DFT results

Ga2Te (space group P-3m1), no spin by r2SCAN+rVV10 -> volume 27.1 Å^3/atom